According to HISS, a B_Be center in alpha-BeO (spin-polarized, total moment 1 μB at charge state 0 and 0 μB at charge state -1) (remark: one charge is never the lowest (negative U); such values missed their lab check) has a PL band width W(0 K) for hole capture by the -1 state of 1.17 eV.
According to r²SCAN on HSE06 geometries, the B_N-N_B complex in hexagonal BN (S = 1/2 center of roughly Cs symmetry in charge state +1, lattice constants from experiment) has a total boron spin population of 0.03 electrons and a total nitrogen spin population of 0.97 electrons.
According to r2SCAN, an O atom (bonded to 2 Ga and 1 Zn; 3.53 Å from the defect) at an O vacancy (charge +2; the missing O was bonded to 3 In and 1 Zn; nearest metals In at 2.2 Å, In at 2.4 Å, In at 2.4 Å, Zn at 2.9 Å and Ga at 3.5 Å) in amorphous InGaZnO_x (In/Ga/Zn molar ratio 2/1/1) (remark: not checked against measurements; a learned potential made the glass; includes a lasting rearrangement of the glass; without the cell's charged background, about 0.2 eV higher per unit of positive charge; with the core hole its sign may differ) has an initial-state contribution to the O 1s binding energy shift from the average over O atoms in the defect-free film of -0.31 eV and an O 1s BE shift (initial state only, same atom, defective minus pristine) of -0.05 eV.
According to PBE0-D3(BJ)//ωB97X-D3(BJ), the gas-phase abstraction Cu(dmap)2 + OH → Cu(CH3N(CH3)CH2C(CH3)O)(dmap) + H2O (dmap: 1-dimethylamino-2-propoxide) (remark: the same calculation in ωB97M-V missed its lab check on activation energies; spin-contaminated) has an activation enthalpy ΔH‡ at 298 K for the singlet pathway from isolated reactants of -52.8 kJ/mol.